First-principles data

When TiNi in Pmma, no. 51 (pressure: 9 GPa) is calculated with PBE, the mean density of states in a window of roughly ±0.2 eV centred on E_F is 1.000 states/eV per atom and the Fermi velocity averaged over the Fermi surface is 2.834 10⁵ m/s.